Simulation summary

Crystal, Symmetry, Functional, Net magnetic moment [μB per atom]
B₄P₂O₁₁, C2, r2SCAN, 0.00
Pd₃KAs₂, R3̄m, r2SCAN, 0.00
silver selenide, P2₁2₁2₁, r2SCAN, 0.00
Cs3AuSe, P4/nmm, r²SCAN+rVV10, 0.00
Ir₃Ni₂Hf₃B₂, Pbam, r2SCAN, 0.11
Rh₂PaLu, Fm3̄m, r2SCAN, 0.04
TiO, P-62m, r²SCAN+U, 0.00
WTaKO₆, Ima2, r2SCAN, 0.00
Sc₃CNHCl, P2/m, r²SCAN+rVV10, 0.00
MgCu4In, F-43m, r2SCAN, 0.00
Na2Pd4Pt3S8, Immm, r²SCAN+rVV10, 0.00
Ga₂CuW₄, I4/mmm, r2SCAN, 0.00
CaLiAs, P6̄2m, r2SCAN, 0.00
W₄O₁₁Cl₂, P3m1, r2SCAN, 0.00
NiK₂P₂, Cmcm, r2SCAN, 0.00
MnUC₂, Pnma, PBE, 0.28